{"formula": "2H-MoSe2 (P63/mmc) with As on 2.08% of the Se sites (6.7×10²⁰ cm⁻³)", "case": "bulk layered crystal, periodic array of neutral dopants, at the undoped r2SCAN+rVV10 lattice, no spin-orbit coupling", "xc": "TASK on r2SCAN+rVV10 geometries", "remark": "not checked against measurements", "band velocity relative to the undoped band's (corrected for the array's band folding, at the Fermi surface)": 0.96, "spectral weight kept by the unfolded band (at the Fermi surface) [%]": 77, "share of the band on As (at the Fermi surface) [%]": 3.8, "share of the band on the replaced atom before doping (at the Fermi surface) [%]": 0.5}
{"formula": "bulk InAs (F-43m) in which 3.12% of the indium sites are occupied by beryllium (impurity density 5.6×10²⁰ cm⁻³)", "case": "regular array of uncharged dopant atoms, r2SCAN+rVV10-optimized cell of the undoped host, spin-orbit effects omitted", "xc": "TASK on r2SCAN geometries", "remark": "not checked against measurements", "band velocity relative to the undoped band's (corrected for the array's band folding, at the Fermi surface)": 0.97, "spectral weight kept by the unfolded band (at the Fermi surface) [%]": 98, "share of the band on Be (at the Fermi surface) [%]": 0.3, "share of the band on the replaced atom before doping (at the Fermi surface) [%]": 0.8}
{"formula": "4H-SiC (space group P6₃mc) in which N replaces 2.08% of the Si atoms (1.0×10²¹ cm⁻³)", "case": "uncharged dopants in a regular array, each on a hexagonal site next to 4 carbon atoms, r2SCAN lattice as before doping, 3m symmetry at the dopant, SOC ignored", "xc": "r2SCAN meta-GGA", "remark": "not checked against measurements; another form is close in energy, and other methods may prefer it", "band velocity relative to the undoped band's (corrected for the array's band folding, conduction band, at the level that one electron per dopant would reach)": 0.97, "spectral weight kept by the unfolded band (conduction band, at the level that one electron per dopant would reach) [%]": 93, "share of the band on N (conduction band, at the level that one electron per dopant would reach) [%]": 3.6, "share of the band on the replaced atom before doping (conduction band, at the level that one electron per dopant would reach) [%]": 1.5}
{"formula": "B-doped InGaZnO4 (R3m, 25% of In sites substituted, 3.1×10²¹ cm⁻³)", "case": "ordered uncharged dopants of point symmetry m, crystal with separate gallium and zinc layers, r2SCAN-optimized lattice of the undoped material, spin-orbit effects ignored", "xc": "HSE06 on r2SCAN geometries", "remark": "not checked against measurements; the host is distorted throughout the cell", "band velocity relative to the undoped band's (corrected for the array's band folding, conduction band, at the level that one electron per dopant would reach)": 0.93, "spectral weight kept by the unfolded band (conduction band, at the level that one electron per dopant would reach) [%]": 77, "share of the band on B (conduction band, at the level that one electron per dopant would reach) [%]": 0.8, "share of the band on the replaced atom before doping (conduction band, at the level that one electron per dopant would reach) [%]": 5.7}
{"formula": "4H-SiC:Sn (P63mc, 0.781% of Si sites, [Sn] = 3.8×10²⁰ cm⁻³)", "case": "uncharged dopants in a regular array, each on a hexagonal site next to 4 carbon atoms, r2SCAN lattice as before doping, 3m symmetry at the dopant, SOC ignored", "xc": "r2SCAN meta-GGA", "remark": "not checked against measurements; another form is close in energy, and other methods may prefer it", "band velocity relative to the undoped band's (corrected for the array's band folding, conduction band, at the level that one electron per dopant would reach)": 0.99, "spectral weight kept by the unfolded band (conduction band, at the level that one electron per dopant would reach) [%]": 98, "share of the band on Sn (conduction band, at the level that one electron per dopant would reach) [%]": 0.6, "share of the band on the replaced atom before doping (conduction band, at the level that one electron per dopant would reach) [%]": 0.6}
{"formula": "Si (Fd-3m) with Ga on 1.85% of the Si sites (9.2×10²⁰ cm⁻³)", "case": "periodic array of neutral dopants, at the undoped r2SCAN lattice, no spin-orbit coupling", "xc": "r2SCAN meta-GGA", "remark": "not checked against measurements", "band velocity relative to the undoped band's (corrected for the array's band folding, at the Fermi surface)": 0.99, "spectral weight kept by the unfolded band (at the Fermi surface) [%]": 87, "share of the band on Ga (at the Fermi surface) [%]": 8.2, "share of the band on the replaced atom before doping (at the Fermi surface) [%]": 1.9}
{"formula": "crystalline Si3Ge (P-4m2) with 3.8×10²⁰ cm⁻³ of Al impurities at 1.04% Si-site occupancy", "case": "ordered alloy, periodic array of neutral dopants, site beside 2 Si and 2 Ge, at the undoped r2SCAN lattice, site symmetry mm2, no spin-orbit coupling", "xc": "LAK on r2SCAN geometries", "remark": "not checked against measurements; another form is close in energy, and other methods may prefer it", "band velocity relative to the undoped band's (corrected for the array's band folding, at the Fermi surface)": 0.96, "spectral weight kept by the unfolded band (at the Fermi surface) [%]": 88, "share of the band on Al (at the Fermi surface) [%]": 2.7, "share of the band on the replaced atom before doping (at the Fermi surface) [%]": 0.7}
{"formula": "bulk InAs (F-43m) in which 1.56% of the arsenic sites are occupied by sulfur (impurity density 2.8×10²⁰ cm⁻³)", "case": "regular array of uncharged dopant atoms, r2SCAN+rVV10-optimized cell of the undoped host, spin-orbit effects omitted", "xc": "LAK on r2SCAN geometries", "remark": "not checked against measurements", "band velocity relative to the undoped band's (corrected for the array's band folding, at the Fermi surface)": 0.96, "spectral weight kept by the unfolded band (at the Fermi surface) [%]": 94, "share of the band on S (at the Fermi surface) [%]": 2.6, "share of the band on the replaced atom before doping (at the Fermi surface) [%]": 0.6}
{"formula": "Ga-doped 3C-SiC (F-43m) with 3.12% of the Si sites substituted (1.5×10²¹ cm⁻³)", "case": "periodic neutral impurities, r2SCAN lattice of the undoped host, spin-orbit coupling neglected", "xc": "HSE06 on r2SCAN geometries", "remark": "not checked against measurements", "band velocity relative to the undoped band's (corrected for the array's band folding, at the Fermi surface)": 0.97, "spectral weight kept by the unfolded band (at the Fermi surface) [%]": 78, "share of the band on Ga (at the Fermi surface) [%]": 5.8, "share of the band on the replaced atom before doping (at the Fermi surface) [%]": 0.9}
{"formula": "4H-SiC:Sb (P63mc, 1.56% of Si sites, [Sb] = 7.6×10²⁰ cm⁻³)", "case": "uncharged dopants in a regular array, each on a hexagonal site next to 4 carbon atoms, r2SCAN lattice as before doping, 3m symmetry at the dopant, SOC ignored", "xc": "HSE06 on r2SCAN geometries", "remark": "not checked against measurements; another form is close in energy, and other methods may prefer it", "band velocity relative to the undoped band's (corrected for the array's band folding, at the Fermi surface)": 1, "spectral weight kept by the unfolded band (at the Fermi surface) [%]": 99, "share of the band on Sb (at the Fermi surface) [%]": 7.4, "share of the band on the replaced atom before doping (at the Fermi surface) [%]": 1.1}
{"formula": "2H-MoS2 (P63/mmc) with P on 2.08% of the S sites (7.7×10²⁰ cm⁻³)", "case": "bulk layered crystal, periodic array of neutral dopants, at the undoped r2SCAN+rVV10 lattice, no spin-orbit coupling", "xc": "HSE06 on r2SCAN+rVV10 geometries", "remark": "not checked against measurements", "band velocity relative to the undoped band's (corrected for the array's band folding, at the Fermi surface)": 1, "spectral weight kept by the unfolded band (at the Fermi surface) [%]": 81, "share of the band on P (at the Fermi surface) [%]": 6.9, "share of the band on the replaced atom before doping (at the Fermi surface) [%]": 0.7}
{"formula": "bulk GaAs (F-43m) in which 1.56% of the arsenic sites are occupied by selenium (impurity density 3.4×10²⁰ cm⁻³)", "case": "periodic neutral impurities, r2SCAN lattice of the undoped host, spin-orbit coupling neglected", "xc": "LAK on r2SCAN geometries", "remark": "not checked against measurements", "band velocity relative to the undoped band's (corrected for the array's band folding, at the Fermi surface)": 0.97, "spectral weight kept by the unfolded band (at the Fermi surface) [%]": 98, "share of the band on Se (at the Fermi surface) [%]": 4.0, "share of the band on the replaced atom before doping (at the Fermi surface) [%]": 0.6}
{"formula": "heavily boron-doped GaAs (F-43m, 1.4×10²¹ dopant atoms/cm³ on 6.25% of the gallium sites)", "case": "periodic neutral impurities, r2SCAN lattice of the undoped host, spin-orbit coupling neglected", "xc": "TASK on r2SCAN geometries", "remark": "not checked against measurements", "band velocity relative to the undoped band's (corrected for the array's band folding, conduction band, at the level that one electron per dopant would reach)": 0.99, "spectral weight kept by the unfolded band (conduction band, at the level that one electron per dopant would reach) [%]": 88, "share of the band on B (conduction band, at the level that one electron per dopant would reach) [%]": 4.3, "share of the band on the replaced atom before doping (conduction band, at the level that one electron per dopant would reach) [%]": 3.9}
{"formula": "SiGe (F-43m) with Bi on 1.56% of the Ge sites (3.7×10²⁰ cm⁻³)", "case": "ordered alloy, periodic array of neutral dopants, at the undoped r2SCAN lattice, no spin-orbit coupling", "xc": "LAK on r2SCAN geometries", "remark": "not checked against measurements", "band velocity relative to the undoped band's (corrected for the array's band folding, at the Fermi surface)": 1.02, "spectral weight kept by the unfolded band (at the Fermi surface) [%]": 70, "share of the band on Bi (at the Fermi surface) [%]": 8.4, "share of the band on the replaced atom before doping (at the Fermi surface) [%]": 0.8}
{"formula": "Be-doped InGaZnO4 (R3m, 11.1% of Zn sites substituted, 1.4×10²¹ cm⁻³)", "case": "crystal with separate Ga and Zn layers, neutral dopants in a periodic supercell, undoped r2SCAN lattice parameters, without SOC", "xc": "r2SCAN meta-GGA", "remark": "not checked against measurements", "band velocity relative to the undoped band's (corrected for the array's band folding, conduction band, at the level that one electron per dopant would reach)": 0.98, "spectral weight kept by the unfolded band (conduction band, at the level that one electron per dopant would reach) [%]": 98, "share of the band on Be (conduction band, at the level that one electron per dopant would reach) [%]": 0.3, "share of the band on the replaced atom before doping (conduction band, at the level that one electron per dopant would reach) [%]": 0.8}
{"formula": "crystalline Si3Ge (P-4m2) with 7.5×10²⁰ cm⁻³ of Al impurities at 2.08% Si-site occupancy", "case": "ordered alloy, periodic array of neutral dopants, site beside 2 Si and 2 Ge, at the undoped r2SCAN lattice, site symmetry mm2, no spin-orbit coupling", "xc": "LAK on r2SCAN geometries", "remark": "not checked against measurements; another form is close in energy, and other methods may prefer it", "band velocity relative to the undoped band's (corrected for the array's band folding, at the Fermi surface)": 0.97, "spectral weight kept by the unfolded band (at the Fermi surface) [%]": 89, "share of the band on Al (at the Fermi surface) [%]": 3.5, "share of the band on the replaced atom before doping (at the Fermi surface) [%]": 1.4}